Calculated properties

When an O atom (bonded to 1 In, 1 Ga and 2 Zn; 2.47 Å from the defect) at an O vacancy (charge +2; the missing O was bonded to 3 In and 1 Zn; nearest metals In at 2.1 Å, Zn at 2.2 Å, In at 2.4 Å, In at 2.9 Å and Ga at 3.0 Å) in amorphous form of InGaZnO4 is calculated with LAK on r²SCAN geometries (remark: such values missed their lab check; a learned potential made the glass), the oxygen-17 quadrupolar coupling C_Q is 2.07 MHz.